am-InGaZnO4 with a surface OH concentration of 6.9 per nm², intact adsorbed GaMe3, coverage 0.86 × 10¹⁴ cm⁻² by r2SCAN on r2SCAN+rVV10 geometries (remark: one small patch, and a learned potential made the glass; the surface is metastable, as it has a lower form; at best metastable, as a reacted form is lower) -> adsorbate-induced VL shift vs. the surface before adsorption 0.35 eV
HfO2(-111) (monoclinic, hydroxylated, 2.3 terminal OH nm⁻² + 2.3 bridging OH nm⁻²), intact adsorbed CHF3, coverage 0.76 × 10¹⁴ cm⁻² by r2SCAN on r2SCAN+rVV10 geometries -> adsorbate-induced VL shift vs. the surface before adsorption 0.06 eV
bare Si(100) in the p(2×2) buckled-dimer reconstruction, reacted Mo(CO)6 (split into C5MoO5 (on Si) and CO (on Si)), coverage 0.85 × 10¹⁴ cm⁻² by r2SCAN on r2SCAN+rVV10 geometries (remark: other products may be lower) -> adsorbate-induced VL shift vs. the surface before adsorption -0.03 eV
bare α-Al2O3(0001), reacted CF2 (split into CF (on Al and O) and F (on Al)), coverage 0.73 per nm² by r2SCAN on r2SCAN+rVV10 geometries (remark: other products may be lower) -> adsorbate-induced VL shift vs. the surface before adsorption 0.50 eV
OH-terminated α-cristobalite SiO2(101) bearing 4.9 single Si–OH groups per square nanometer, adsorbed product of the step La-O-H* + Hf(NMe2)4 → La-O-Hf(NMe2)3* + HNMe2 (earlier: LaCp3 binds at O-H and loses Cp as CpH, then H2O replaces the grafted group's Cp with OH, releasing CpH (twice)), coverage 0.61 × 10¹⁴ cm⁻² by r2SCAN on r2SCAN+rVV10 geometries (remark: the product may have lower forms) -> adsorbate-induced VL shift vs. the surface before adsorption -0.99 eV
(10-10)-oriented β-Si3N4 with surface concentrations of 4.5 × 10¹⁴ NH2/cm² and 4.5 × 10¹⁴ NH/cm², adsorbed product of the step N-H* + Hf(NMe2)4 → N-Hf(NMe2)3* + HNMe2, coverage 0.76 × 10¹⁴ cm⁻² by r2SCAN on r2SCAN+rVV10 geometries (remark: the product may have lower forms) -> adsorbate-induced VL shift vs. the surface before adsorption 0.27 eV